Relaxed structures from a DFT study of Mg on Pt's site at the 1/2⟨110⟩ 60° dislocation in Pt (Fm-3m)

They can include metastable forms and reference structures, such as a clean host or a free molecule. Learned potentials proposed many of the starting structures, and made any amorphous part.

The defect in the dipole's cell (MgPt629), relaxed in PBEsol with the first 420 atoms held:
630
Lattice="42.2779 0 -0.6929 1.1936 27.1104 0.6847 0 0 8.3149" pbc="T T T"
Pt 19.886 1.14 -0.294
Pt 26.504 3.087 -0.287
Pt 40.86 10.074 -0.264
Pt 42.398 12.442 -0.335
Pt 14.929 1.365 -0.198
Pt 28.166 5.28 -0.194
Pt 23.306 5.441 -0.23
Pt 25.012 7.633 -0.173
Pt 39.349 7.726 -0.17
Pt 31.406 2.979 -0.138
Pt 41.211 3.319 -0.053
Pt 33.006 5.25 -0.098
Pt 37.839 5.403 -0.083
Pt 29.799 7.508 -0.136
Pt 34.577 7.553 -0.115
Pt 39.685 1.034 0.012
Pt 36.293 3.096 -0.031
Pt 6.497 8.136 0.16
Pt 19.104 19.406 0.208
Pt 3.283 10.302 0.276
Pt 1.832 7.935 0.397
Pt 19.376 26.111 0.375
Pt 3.902 3.552 0.641
Pt 0.425 5.613 0.55
Pt 2.385 1.282 0.67
Pt 5.384 5.79 0.67
Pt 7.409 1.505 0.841
Pt 42.799 23.824 0.782
Pt 22.359 1.022 1.047
Pt 17.409 1.259 1.143
Pt 24.053 3.176 1.091
Pt 40.049 12.33 1.115
Pt 41.607 14.702 1.062
Pt 12.444 1.446 1.191
Pt 28.954 3.017 1.151
Pt 19.124 3.394 1.151
Pt 9.064 3.68 1.159
Pt 30.59 5.237 1.244
Pt 25.738 5.352 1.16
Pt 20.866 5.542 1.173
Pt 15.929 5.752 1.247
Pt 27.405 7.556 1.227
Pt 22.625 7.728 1.214
Pt 41.734 7.829 1.162
Pt 38.498 9.97 1.181
Pt 33.849 3.011 1.324
Pt 14.135 3.605 1.255
Pt 35.419 5.313 1.308
Pt 40.266 5.507 1.277
Pt 10.762 5.854 1.346
Pt 32.19 7.507 1.269
Pt 36.963 7.631 1.253
Pt 17.899 7.949 1.26
Pt 13.284 8.148 1.343
Pt 19.616 10.17 1.302
Pt 37.2 0.908 1.405
Pt 42.171 1.156 1.377
Pt 38.747 3.204 1.353
Pt 8.763 8.133 1.436
Pt 14.958 10.408 1.369
Pt 21.236 12.392 1.36
Pt 16.558 12.638 1.411
Pt 2.049 26.11 1.411
Pt 7.009 26.345 1.436
Pt 10.299 10.499 1.458
Pt 11.866 12.784 1.473
Pt 18.149 14.861 1.467
Pt 13.451 15.044 1.499
Pt 8.742 15.061 1.545
Pt 15.062 17.283 1.539
Pt 10.327 17.362 1.539
Pt 7.154 19.589 1.536
Pt 3.893 21.74 1.505
Pt 8.726 21.892 1.52
Pt 5.439 24.047 1.453
Pt 5.625 10.413 1.583
Pt 7.17 12.741 1.56
Pt 4.032 14.919 1.631
Pt 5.595 17.263 1.58
Pt 2.381 19.417 1.591
Pt 16.719 19.502 1.596
Pt 11.931 19.631 1.558
Pt 13.566 21.857 1.617
Pt 10.327 24.161 1.561
Pt 4.186 8.041 1.68
Pt 0.937 10.184 1.742
Pt 2.468 12.557 1.679
Pt 0.869 17.07 1.684
Pt 18.426 21.693 1.653
Pt 20.14 23.853 1.695
Pt 15.229 24.049 1.711
Pt 21.849 25.993 1.715
Pt 11.971 26.372 1.709
Pt 16.908 26.219 1.792
Pt 2.878 5.714 1.933
Pt 1.406 3.435 2.005
Pt 4.893 1.414 2.082
Pt 41.839 25.987 2.124
Pt 6.46 3.672 2.175
Pt 42.273 19.314 2.337
Pt 42.398 12.442 2.437
Pt 19.886 1.14 2.478
Pt 9.943 1.492 2.474
Pt 26.504 3.087 2.484
Pt 21.594 3.28 2.498
Pt 23.306 5.441 2.541
Pt 40.859 10.074 2.507
Pt 14.929 1.365 2.573
Pt 31.406 2.979 2.634
Pt 16.637 3.508 2.587
Pt 28.166 5.28 2.577
Pt 18.411 5.65 2.59
Pt 8.079 5.824 2.644
Pt 29.799 7.508 2.636
Pt 25.012 7.633 2.599
Pt 39.349 7.726 2.602
Pt 20.252 7.835 2.617
Pt 36.293 3.096 2.741
Pt 41.211 3.319 2.719
Pt 11.615 3.668 2.662
Pt 33.006 5.25 2.674
Pt 37.839 5.403 2.688
Pt 13.394 5.828 2.683
Pt 34.577 7.553 2.657
Pt 15.576 8.061 2.684
Pt 21.955 10.049 2.667
Pt 17.285 10.295 2.717
Pt 39.685 1.034 2.783
Pt 11.017 8.177 2.773
Pt 12.629 10.482 2.798
Pt 18.898 12.518 2.77
Pt 14.214 12.732 2.826
Pt 2.986 23.939 2.84
Pt 4.534 26.236 2.789
Pt 6.497 8.136 2.932
Pt 7.97 10.47 2.898
Pt 9.519 12.784 2.899
Pt 15.803 14.967 2.87
Pt 11.096 15.078 2.904
Pt 17.423 17.193 2.923
Pt 7.96 17.331 2.938
Pt 12.695 17.344 2.923
Pt 4.767 19.512 2.939
Pt 9.541 19.634 2.925
Pt 1.466 21.637 2.916
Pt 6.312 21.83 2.886
Pt 11.142 21.902 2.95
Pt 7.883 24.131 2.87
Pt 9.486 26.403 2.935
Pt 3.283 10.302 3.048
Pt 4.817 12.664 3.001
Pt 6.387 15.004 2.968
Pt 3.231 17.173 3.01
Pt 19.104 19.406 2.98
Pt 14.325 19.58 2.967
Pt 15.994 21.783 3.035
Pt 12.779 24.121 3.044
Pt 1.679 14.814 3.077
Pt 17.681 23.958 3.103
Pt 19.376 26.111 3.147
Pt 1.832 7.935 3.169
Pt 14.443 26.308 3.173
Pt 0.425 5.613 3.322
Pt 2.385 1.282 3.441
Pt 3.902 3.552 3.412
Pt 5.385 5.79 3.442
Pt 7.409 1.505 3.613
Pt 42.799 23.824 3.553
Pt 22.359 1.022 3.818
Pt 41.607 14.702 3.833
Pt 17.409 1.259 3.915
Pt 28.954 3.017 3.923
Pt 24.053 3.176 3.863
Pt 19.124 3.394 3.923
Pt 9.064 3.68 3.931
Pt 25.738 5.352 3.931
Pt 20.866 5.543 3.944
Pt 41.734 7.829 3.933
Pt 40.049 12.33 3.886
Pt 12.444 1.446 3.963
Pt 14.135 3.605 4.027
Pt 30.59 5.237 4.016
Pt 40.266 5.507 4.048
Pt 15.929 5.752 4.018
Pt 32.19 7.507 4.04
Pt 27.405 7.556 3.998
Pt 36.963 7.631 4.025
Pt 22.625 7.728 3.986
Pt 17.9 7.949 4.032
Pt 38.498 9.97 3.953
Pt 42.171 1.156 4.149
Pt 33.849 3.011 4.096
Pt 38.747 3.204 4.125
Pt 35.419 5.313 4.079
Pt 10.763 5.854 4.118
Pt 13.284 8.148 4.114
Pt 19.616 10.17 4.074
Pt 14.958 10.408 4.14
Pt 21.236 12.392 4.132
Pt 37.2 0.908 4.177
Pt 8.763 8.133 4.208
Pt 10.299 10.499 4.23
Pt 16.558 12.638 4.183
Pt 11.866 12.784 4.245
Pt 18.149 14.861 4.239
Pt 5.439 24.047 4.225
Pt 2.049 26.11 4.182
Pt 7.009 26.345 4.208
Pt 7.17 12.741 4.331
Pt 13.451 15.044 4.271
Pt 8.742 15.061 4.316
Pt 15.062 17.283 4.311
Pt 10.327 17.362 4.311
Pt 7.153 19.589 4.308
Pt 11.931 19.631 4.33
Pt 3.893 21.74 4.277
Pt 8.726 21.892 4.292
Pt 10.327 24.161 4.332
Pt 5.625 10.413 4.355
Pt 2.468 12.557 4.45
Pt 4.032 14.919 4.403
Pt 5.595 17.263 4.352
Pt 2.381 19.417 4.362
Pt 16.719 19.502 4.367
Pt 18.426 21.693 4.425
Pt 13.566 21.857 4.389
Pt 4.186 8.041 4.452
Pt 0.937 10.184 4.514
Pt 0.869 17.07 4.456
Pt 20.14 23.853 4.467
Pt 15.229 24.049 4.482
Pt 21.849 25.992 4.487
Pt 11.971 26.372 4.48
Pt 16.908 26.219 4.564
Pt 2.878 5.714 4.705
Pt 1.406 3.435 4.777
Pt 4.894 1.414 4.854
Pt 6.46 3.672 4.947
Pt 41.839 25.987 4.895
Pt 42.273 19.314 5.109
Pt 19.886 1.14 5.25
Pt 9.943 1.492 5.246
Pt 42.398 12.442 5.208
Pt 14.929 1.365 5.345
Pt 26.504 3.087 5.256
Pt 21.594 3.28 5.27
Pt 28.166 5.28 5.349
Pt 23.306 5.441 5.313
Pt 40.859 10.074 5.279
Pt 31.406 2.979 5.406
Pt 16.638 3.508 5.359
Pt 11.615 3.668 5.433
Pt 33.006 5.25 5.445
Pt 18.412 5.65 5.362
Pt 8.079 5.824 5.416
Pt 29.799 7.508 5.408
Pt 25.012 7.633 5.37
Pt 34.577 7.553 5.428
Pt 39.349 7.726 5.373
Pt 20.252 7.835 5.389
Pt 21.955 10.049 5.439
Pt 36.293 3.096 5.513
Pt 41.211 3.319 5.491
Pt 37.839 5.403 5.46
Pt 13.394 5.828 5.455
Pt 15.576 8.061 5.456
Pt 11.017 8.177 5.545
Pt 17.285 10.295 5.489
Pt 18.898 12.518 5.542
Pt 39.685 1.034 5.555
Pt 12.629 10.482 5.569
Pt 14.214 12.732 5.597
Pt 15.803 14.967 5.641
Pt 2.986 23.939 5.612
Pt 7.883 24.131 5.642
Pt 4.534 26.236 5.56
Pt 6.497 8.136 5.703
Pt 7.97 10.47 5.67
Pt 9.519 12.784 5.67
Pt 6.387 15.004 5.739
Pt 11.096 15.078 5.675
Pt 17.423 17.193 5.695
Pt 7.96 17.331 5.71
Pt 12.695 17.344 5.695
Pt 4.767 19.512 5.711
Pt 9.541 19.634 5.697
Pt 14.325 19.58 5.739
Pt 1.465 21.637 5.688
Pt 6.312 21.83 5.658
Pt 11.142 21.902 5.722
Pt 9.486 26.403 5.706
Pt 3.283 10.302 5.819
Pt 4.817 12.664 5.772
Pt 1.679 14.814 5.848
Pt 3.231 17.173 5.782
Pt 19.104 19.406 5.751
Pt 15.994 21.783 5.807
Pt 12.779 24.121 5.815
Pt 1.832 7.935 5.94
Pt 17.68 23.958 5.875
Pt 19.376 26.111 5.919
Pt 14.443 26.308 5.944
Pt 0.425 5.613 6.093
Pt 2.385 1.282 6.213
Pt 3.902 3.552 6.184
Pt 5.385 5.79 6.213
Pt 42.799 23.824 6.325
Pt 7.409 1.505 6.384
Pt 22.359 1.022 6.59
Pt 24.053 3.176 6.634
Pt 41.607 14.702 6.605
Pt 17.409 1.259 6.687
Pt 12.444 1.446 6.735
Pt 28.954 3.017 6.695
Pt 19.124 3.394 6.695
Pt 9.064 3.68 6.702
Pt 25.738 5.352 6.703
Pt 20.866 5.543 6.716
Pt 41.734 7.829 6.705
Pt 38.498 9.97 6.725
Pt 40.049 12.33 6.658
Pt 14.135 3.605 6.798
Pt 30.59 5.237 6.788
Pt 40.266 5.507 6.82
Pt 15.929 5.752 6.79
Pt 32.19 7.507 6.812
Pt 27.405 7.556 6.77
Pt 36.963 7.631 6.797
Pt 22.625 7.728 6.758
Pt 17.9 7.949 6.803
Pt 19.616 10.17 6.846
Pt 37.2 0.908 6.948
Pt 42.171 1.156 6.921
Pt 33.849 3.011 6.867
Pt 38.747 3.204 6.897
Pt 35.419 5.313 6.851
Pt 10.762 5.854 6.889
Pt 13.284 8.148 6.886
Pt 14.958 10.408 6.912
Pt 21.236 12.392 6.904
Pt 8.763 8.133 6.98
Pt 10.299 10.499 7.002
Pt 16.558 12.638 6.954
Pt 11.866 12.784 7.017
Pt 18.149 14.861 7.011
Pt 13.451 15.044 7.042
Pt 3.893 21.74 7.048
Pt 5.439 24.047 6.996
Pt 2.049 26.11 6.954
Pt 7.009 26.345 6.979
Pt 5.625 10.413 7.126
Pt 7.17 12.741 7.103
Pt 8.742 15.061 7.088
Pt 5.595 17.263 7.123
Pt 15.062 17.283 7.083
Pt 10.327 17.362 7.083
Pt 2.381 19.417 7.134
Pt 16.719 19.502 7.139
Pt 7.153 19.589 7.08
Pt 11.931 19.631 7.101
Pt 8.726 21.892 7.063
Pt 10.327 24.161 7.104
Pt 4.186 8.041 7.224
Pt 2.468 12.557 7.222
Pt 4.032 14.919 7.174
Pt 0.869 17.07 7.227
Pt 18.426 21.693 7.196
Pt 13.566 21.857 7.16
Pt 20.14 23.853 7.239
Pt 0.937 10.184 7.286
Pt 15.229 24.049 7.254
Pt 21.849 25.992 7.259
Pt 16.908 26.219 7.336
Pt 11.971 26.372 7.252
Pt 1.406 3.435 7.549
Pt 2.878 5.714 7.477
Pt 4.893 1.414 7.625
Pt 6.46 3.672 7.718
Pt 41.839 25.987 7.667
Pt 42.273 19.314 7.88
Pt 9.943 1.492 8.018
Pt 21.594 3.28 8.042
Pt 16.637 3.508 8.131
Pt 18.411 5.65 8.134
Pt 11.615 3.668 8.205
Pt 8.079 5.824 8.187
Pt 13.393 5.828 8.227
Pt 20.252 7.835 8.16
Pt 15.576 8.061 8.227
Pt 21.955 10.049 8.211
Pt 11.017 8.177 8.317
Pt 17.285 10.295 8.261
Pt 12.629 10.482 8.341
Pt 18.898 12.518 8.314
Pt 4.533 26.236 8.332
Pt 7.97 10.47 8.442
Pt 14.214 12.732 8.369
Pt 9.519 12.784 8.442
Pt 15.803 14.967 8.413
Pt 11.096 15.078 8.447
Pt 6.312 21.83 8.429
Pt 2.986 23.939 8.384
Pt 7.883 24.131 8.414
Pt 4.817 12.664 8.544
Pt 6.387 15.004 8.511
Pt 17.423 17.193 8.467
Pt 7.96 17.331 8.482
Pt 12.695 17.344 8.467
Pt 4.767 19.512 8.483
Pt 9.541 19.634 8.468
Pt 14.325 19.58 8.511
Pt 1.465 21.637 8.46
Pt 11.142 21.902 8.493
Pt 9.485 26.403 8.478
Pt 1.679 14.814 8.62
Pt 3.231 17.173 8.554
Pt 15.994 21.783 8.578
Pt 17.68 23.958 8.647
Pt 12.779 24.121 8.587
Pt 14.443 26.308 8.716
Pt 24.828 0.911 -0.366
Pt 29.762 0.766 -0.278
Pt 39.257 14.588 -0.259
Pt 36.134 9.882 -0.16
Pt 37.695 12.228 -0.211
Pt 26.669 9.849 -0.117
Pt 31.403 9.783 -0.119
Pt 28.282 12.096 -0.078
Pt 32.985 12.089 -0.127
Pt 29.864 14.378 -0.053
Pt 34.551 14.411 -0.137
Pt 34.729 0.803 -0.012
Pt 23.578 12.269 -0.046
Pt 25.169 14.491 0.008
Pt 26.761 16.72 0.05
Pt 31.417 16.684 -0.045
Pt 32.911 19.014 -0.037
Pt 20.49 14.738 0.06
Pt 22.104 16.96 0.118
Pt 28.403 18.968 0.076
Pt 31.125 21.292 0.103
Pt 23.81 19.185 0.161
Pt 25.846 21.378 0.17
Pt 20.871 21.595 0.25
Pt 27.633 23.512 0.159
Pt 29.3 25.685 0.24
Pt 32.72 23.492 0.292
Pt 22.619 23.739 0.269
Pt 24.332 25.871 0.276
Pt 34.344 25.655 0.59
Pt 36.346 21.35 0.755
Pt 37.835 23.591 0.78
Pt 39.351 25.862 0.752
Pt 41.307 21.529 0.869
Pt 27.291 0.823 1.029
Pt 39.892 19.207 1.014
Pt 38.44 16.844 1.138
Pt 35.34 12.141 1.225
Pt 36.905 14.484 1.192
Pt 35.218 19.007 1.249
Pt 32.246 0.741 1.264
Pt 29.036 9.796 1.27
Pt 33.769 9.811 1.253
Pt 24.306 9.939 1.27
Pt 30.633 12.066 1.287
Pt 25.927 12.164 1.322
Pt 32.209 14.35 1.3
Pt 33.742 16.681 1.292
Pt 27.515 14.403 1.366
Pt 22.829 14.611 1.421
Pt 29.092 16.659 1.395
Pt 30.666 18.964 1.387
Pt 24.431 16.832 1.474
Pt 19.768 17.082 1.525
Pt 26.106 19.069 1.525
Pt 28.381 21.289 1.493
Pt 30.126 23.467 1.544
Pt 21.467 19.299 1.579
Pt 33.66 21.313 1.585
Pt 23.326 21.486 1.603
Pt 25.109 23.619 1.599
Pt 26.811 25.759 1.622
Pt 31.792 25.65 1.739
Pt 35.274 23.474 2.024
Pt 36.842 25.731 2.112
Pt 40.327 23.707 2.187
Pt 38.853 21.428 2.255
Pt 24.828 0.91 2.406
Pt 40.789 16.96 2.445
Pt 29.758 0.764 2.493
Pt 39.257 14.588 2.512
Pt 37.537 19.102 2.49
Pt 36.134 9.88 2.612
Pt 32.988 12.07 2.648
Pt 37.695 12.227 2.561
Pt 34.553 14.405 2.634
Pt 36.093 16.732 2.606
Pt 31.402 9.776 2.654
Pt 26.669 9.852 2.654
Pt 28.28 12.096 2.694
Pt 23.579 12.269 2.725
Pt 29.864 14.361 2.72
Pt 31.419 16.653 2.736
Pt 34.722 0.798 2.758
Pt 25.169 14.492 2.78
Pt 20.489 14.737 2.832
Pt 26.758 16.723 2.825
Pt 28.418 18.976 2.846
Pt 32.917 19.01 2.759
Pt 30.975 21.264 2.849
Pt 22.102 16.957 2.89
Pt 23.798 19.183 2.937
Pt 25.811 21.383 2.946
Pt 27.607 23.509 2.936
Pt 20.865 21.594 3.022
Pt 22.614 23.738 3.041
Pt 29.286 25.682 3.017
Pt 24.329 25.869 3.048
Pt 32.664 23.454 3.066
Pt 34.32 25.639 3.359
Pt 36.352 21.349 3.524
Pt 37.834 23.591 3.549
Pt 39.35 25.863 3.522
Pt 41.307 21.529 3.64
Pt 27.29 0.822 3.801
Pt 39.89 19.208 3.783
Pt 38.44 16.843 3.911
Pt 32.245 0.74 4.034
Pt 29.036 9.796 4.043
Pt 33.769 9.812 4.027
Pt 24.306 9.939 4.042
Pt 35.34 12.142 3.998
Pt 36.906 14.483 3.964
Pt 35.222 19.002 4.003
Pt 30.633 12.067 4.061
Pt 25.927 12.165 4.095
Pt 27.516 14.405 4.138
Pt 32.209 14.356 4.062
Pt 33.743 16.685 4.07
Pt 22.829 14.611 4.193
Pt 29.093 16.663 4.17
Pt 24.432 16.833 4.248
Pt 30.661 18.97 4.222
Pt 19.769 17.082 4.298
Pt 26.111 19.07 4.273
Pt 21.468 19.3 4.35
Pt 28.38 21.286 4.283
Pt 33.704 21.315 4.349
Pt 30.118 23.46 4.322
Pt 23.328 21.487 4.379
Pt 25.109 23.618 4.378
Pt 26.811 25.757 4.397
Pt 31.789 25.645 4.507
Pt 35.296 23.485 4.793
Pt 36.851 25.736 4.881
Pt 38.856 21.426 5.026
Pt 40.328 23.707 4.957
Pt 24.828 0.911 5.177
Pt 40.789 16.96 5.217
Pt 29.761 0.766 5.264
Pt 37.696 12.227 5.333
Pt 39.258 14.588 5.284
Pt 37.534 19.101 5.265
Pt 31.403 9.783 5.426
Pt 26.669 9.851 5.425
Pt 36.133 9.882 5.384
Pt 32.985 12.09 5.422
Pt 34.551 14.412 5.406
Pt 36.094 16.737 5.378
Pt 34.73 0.805 5.529
Pt 28.282 12.098 5.465
Pt 23.577 12.269 5.496
Pt 29.865 14.377 5.493
Pt 31.417 16.684 5.518
Pt 32.913 19.018 5.543
Pt 25.168 14.491 5.552
Pt 20.49 14.738 5.603
Pt 26.764 16.721 5.599
Pt 28.413 18.968 5.629
Pt 31.153 21.293 5.588
Pt 22.105 16.961 5.662
Pt 23.811 19.187 5.711
Pt 25.85 21.379 5.721
Pt 27.63 23.51 5.715
Pt 20.872 21.595 5.795
Pt 32.726 23.491 5.842
Pt 22.619 23.74 5.814
Pt 29.299 25.681 5.791
Pt 24.332 25.871 5.821
Pt 34.347 25.657 6.131
Pt 36.36 21.346 6.297
Pt 37.842 23.591 6.321
Pt 39.355 25.863 6.294
Pt 41.307 21.529 6.412
Pt 27.292 0.825 6.572
Pt 39.893 19.207 6.557
Pt 36.905 14.485 6.735
Pt 38.44 16.844 6.683
Pt 32.252 0.745 6.807
Pt 29.037 9.798 6.813
Pt 33.768 9.816 6.798
Pt 24.306 9.939 6.814
Pt 30.633 12.079 6.832
Pt 35.34 12.145 6.768
Pt 32.204 14.387 6.839
Pt 33.748 16.691 6.839
Pt 35.205 19.008 6.786
Pt 25.924 12.156 6.866
Pt 27.509 14.39 6.909
Pt 29.1 16.68 6.943
Pt 22.828 14.611 6.964
Pt 24.434 16.835 7.018
Mg 30.639 19.026 6.961
Pt 28.489 21.291 7.044
Pt 19.77 17.082 7.069
Pt 26.13 19.068 7.054
Pt 21.469 19.302 7.121
Pt 33.7 21.319 7.126
Pt 23.344 21.49 7.148
Pt 30.178 23.456 7.088
Pt 25.122 23.62 7.146
Pt 26.817 25.761 7.167
Pt 31.804 25.658 7.28
Pt 35.304 23.484 7.564
Pt 40.329 23.707 7.73
Pt 36.856 25.737 7.654
Pt 38.856 21.427 7.8
Pt 40.789 16.96 7.989
Pt 37.532 19.105 8.033
Pt 36.095 16.738 8.151
